First-principles data

## Ru3CoAgAl4 in Fmm2, biaxial ε∥ = +2.4%, (001) plane
r2SCAN results
degree of spin polarisation around EF: -9.98 %
maximum spin magnetic moment on a single atom: 2.111 μB
strain energy Es: 10.01 meV per atom
mean in-plane normal stress in the tension-positive convention: 4.883 GPa

## MnZn2InN in P4/mmm, cell parameters taken from MnCo2InN
PBEsol results
remark: doubtful
degree of spin polarisation around EF: -28.33 %
maximum spin magnetic moment on a single atom: 1.873 μB

## VW3Se6Te2 in P-6m2
r2SCAN+D3(BJ) results
degree of spin polarisation around EF: -33.16 %
maximum spin magnetic moment on a single atom: 1.046 μB

## Yb2Eu2Bi2O in I4/mmm, +3% biaxial strain in the (001) plane
r2SCAN results
remark: 4f moments left out
degree of spin polarisation around EF: 98.82 %
maximum spin magnetic moment on a single atom: 6.570 μB

## Sr3Cr2O8 in R-3m
PBEsol results
degree of spin polarisation around EF: 97.85 %
maximum spin magnetic moment on a single atom: 0.882 μB

## UNi2P2 in I4/mmm, +2.25% axial strain along [110] at fixed cross-section
PBEsol results
degree of spin polarisation around EF: 43.75 %
maximum spin magnetic moment on a single atom: 1.465 μB
strain energy Es: 5.963 meV per atom
uniaxial stress (+ tensile, − compressive): 6.075 GPa

## Al2CuInO5 in P3m1, cell parameters taken from Sc2CuInO5
revTPSS results
remark: doubtful
degree of spin polarisation around EF: -60.21 %

## Rb3OsO4 in I4/mmm
SCAN+rVV10 results
degree of spin polarisation around EF: 100 %
maximum spin magnetic moment on a single atom: 0.661 μB

## CeAu2Ga2 in I4/mmm, cell parameters taken from CeAu2Si2
OFR2 results
degree of spin polarisation around EF: 43.53 %

## CaCuCl4 in I4/mcm
PBEsol results
degree of spin polarisation around EF: -7.93 %
maximum spin magnetic moment on a single atom: 0.419 μB

## Hf5Os4Co in P4/mmm, biaxial ε∥ = -3%, (001) plane
HSEsol results
remark: doubtful
degree of spin polarisation around EF: 30.86 %

## Hf2VS6 in R-3, pressure: 2 GPa
rev-vdW-DF2 results
degree of spin polarisation around EF: 93.47 %
maximum spin magnetic moment on a single atom: 1.017 μB